Computed values

InGa2BN4 in R3m | DFT (PBEsol) (remark: without LO-TO splitting) | highest-frequency Γ mode without LO–TO splitting: 1122 cm⁻¹
orthorhombic Sc2CaSrSb2O2 in #25 | WC | heat of formation: -2.15 eV atom⁻¹
Mo2O3 in R-3c, +0.5% uniaxial strain along [11-20] | hybrid DFT (HSE06) | theoretical bandgap energy: 0.00 eV
cubic Cu4AuSb in #216 | PET-OMat-S (machine-learned potential) | frequency of the lowest Γ-point optical mode (negative values denote imaginary frequencies): 36.72 cm⁻¹
SnSb2O6 in C2/c | DFT (r2SCAN) | cell length a: 17.19 Å | lattice parameter b: 4.853 Å | length of lattice vector c: 5.516 Å | crystal density: 6.614 g/cc | average nearest-neighbor distance ⟨dNN⟩: 1.974 Å | ∠(a, c) of the conventional cell: 90.78 °
tetragonal ZnCaGeH in #129 | rev-vdW-DF2 | DOS near EF (about ±0.2 eV): 0.282 states/eV per atom
Ti6SnTe2 in P-62m | DFT (r2SCAN) | crystal density: 6.439 g/cc | average nearest-neighbor distance ⟨dNN⟩: 2.747 Å | cell length a: 7.210 Å | length of lattice vector c: 3.787 Å | average distance from the Sn site to its 6 nearest neighbors: 2.660 Å
tetragonal AgCa2Sr in #99 | DFT (PBEsol) | DOS near EF (about ±0.2 eV): 0.952 states/eV per atom | average vF: 3.364 10⁵ m/s | ħω_p (directional average): 3.464 eV | basal-plane Drude plasma energy ħω_p: 3.337 eV | intraband plasma frequency ωp (E ∥ c): 3.704 eV | mean ρ0 × λ over crystal directions: 20.31 10⁻¹⁶ Ω m²